When GaN with 33.3% cation-site Sc doping in the layered-hexagonal (h-BN-type) phase, layers held planar (clamped to the wurtzite phase's (0001) plane at +3% biaxial strain, one quasi-random Ga32Sc16N48 cell) is calculated with r2SCAN+rVV10, the mean net Bader charge of Ga is 1.68 e, the mean net Bader charge of Sc is 1.89 e and the mean net Bader charge of N is -1.75 e.